Simulation summary

formula	symmetry	system	functional	remark	result	measured
Na$_{3}$AsS$_{4}$	#121	lattice fixed to that of Ag$_{3}$AsS$_{4}$	TASK	-	computed band gap 3.40 eV	-
TaNb$_{2}$Cr$_{4}$Mo	#47	-	N12	-	volume per atom 14.2 Å³ per atom	-
MoAg	#51	lattice fixed to that of MoPt	r2SCAN	-	computed band gap 0.00 eV	-
ScMn$_{2}$In$_{4}$	#139	-	HSE06	-	computed band gap 0.00 eV	-
Sn$_{2}$Ge$_{5}$Se$_{3}$Te$_{4}$	#8	+3% biaxial strain in (100), no Poisson relaxation	PBEsol	doubtful: the gap is so narrow that the bands may be crossed or inverted	computed band gap 0.14 eV	-
Rb$_{3}$K$_{2}$LiBi$_{2}$	#166	-	r2SCAN	-	bulk elastic modulus 12 GPa	-
Mg$_{2}$Hg$_{2}$ZnTe$_{5}$	#160	ordered R3m structure with 25% unlike-atom pairs	HSE06	-	computed band gap 1.12 eV	-
Mn2PtAl3	Pmmm	spins up-up-down-down	PBEsol	-	lattice parameter a 3.204 Å; b-axis lattice constant 2.827 Å; cell parameter along the c axis 8.576 Å; density 8.250 g/cm^3; mean nearest-neighbor separation 2.550 Å	-
MgCdHg$_{2}$Se$_{4}$	#25	-	r²SCAN+D3(BJ)	-	computed band gap 0.61 eV	-
Ni$_{3}$Cu$_{5}$	#99	+1% axial strain in the [110] direction	r2SCAN	-	avg. transverse strain ε$_{T}$ -0.331 %	-
RhCo$_{3}$P	#221	-	PET-OMat-S (machine-learned potential)	-	bulk elastic modulus 137 GPa	-
In4SSeTe4	Cm, #8	-	r²SCAN+D3(BJ)	-	volume per atom 29.3 Å³ per atom	-
Ti$_{6}$NO	#148	-	LDA	doubtful: it includes the strain energy of another functional's geometry	enthalpy of formation -1.43 eV per atom	-
InGa$_{6}$As$_{5}$P$_{2}$	#44	-	PET-MAD-S 1.6 (machine-learned potential)	-	volume per atom 22.8 Å³ per atom	-
Zr$_{4}$RuSi$_{4}$	#12	-	r2SCAN	-	volume per atom 17.2 Å³ per atom	-
In$_{2}$GeO	#122	-	SevenNet-l3i5 (machine-learned potential)	-	lowest Γ-point phonon frequency excluding acoustic modes (imaginary reported as negative) 50.75 cm⁻¹	-
C4H4N8O2	P21/c	at 6 GPa	r²SCAN+D3(BJ)	without LO-TO splitting	highest phonon wavenumber at q = 0 (without LO–TO splitting) 3346 cm⁻¹	-
V3Fe	Pm-3n	-	optB86b-vdW	doubtful: it includes the strain energy of another functional's geometry	enthalpy of formation -0.20 eV per atom	-
Sn$_{4}$Ge$_{2}$Se$_{3}$Te$_{3}$	#10	(001) biaxial strain, ε = -0.5%	HSE06	-	computed band gap 0.00 eV	-
C$_{36}$H$_{30}$Te$_{6}$	#2	-	PBE0-1/3	-	computed direct gap E$_{g}$,dir 2.838 eV	-
FeAl	#166	-	AM05	not the ground state; doubtful: it includes the strain energy of another functional's geometry	enthalpy of formation -0.14 eV per atom	FeAl (B2, Pm-3m): formation enthalpy -50 kJ/mol, or -0.26 eV/atom
TiV$_{2}$SnS$_{8}$	#10	-	r²SCAN+D3(BJ)	-	volume per atom 19.4 Å³ per atom	-
Rh$_{3}$Te$_{4}$	#12	-	PBEsol	-	enthalpy of formation -0.41 eV per atom	-
YbPdAs	#189	under 6 GPa	r2SCAN	doubtful: the pseudopotential, basis or grid may have caused an error	density 10.99 g/cm^3; longest Pd bond length in the first coordination shell 3.215 Å; ΔV/V -5.275 %	-
Bi$_{3}$InS$_{6}$	#160	-	MACE-MPA-0+D3(BJ) (machine-learned potential)	-	elastic modulus C$_{44}$ 14.58 GPa; ν$_{VRH}$ 0.296	-
Ti$_{4}$Rh$_{4}$Bi$_{3}$As	#215	-	r2SCAN	doubtful: two programs disagree under PBEsol	refractive index at 193 nm 1.079	-
NbMn2Ga	Fm-3m	spins alternating (110) planes	LDA+SOC	-	magnetic moment per atom 0.00 Bohr magnetons per atom	-
KIrS2	R-3m	-	MACE-MPA-0 (machine-learned potential)	-	volume per atom 20.8 Å³ per atom	-
AuCu3-type PuAl$_{3}$	-	(001) biaxial strain, ε = +3%	mBEEF	-	magnetic moment per atom 0.00 Bohr magnetons per atom	-
InAlPAs	#25	+3% axial strain in the [001] direction	PBEsol	-	lattice parameter a 4.028 Å; b-axis lattice constant 4.053 Å; cell parameter along the c axis 5.944 Å; density 4.239 g/cm^3; mean nearest-neighbor separation 2.459 Å; d$_{min}$(In–first shell) 2.553 Å	-
Zr3Ti3Ga2	P-6m2	on the lattice of Zr3Ti3Sn2	PBEsol	doubtful: the average over energy may be far from the value at the Fermi level itself, and can even change the other way	DOS within ~0.2 eV of E$_{F}$ 0.972 states/eV per atom	-
CsNaTa$_{2}$O$_{6}$	#38	-	vdW-DF-C09	doubtful: it includes the strain energy of another functional's geometry	enthalpy of formation -2.85 eV per atom	-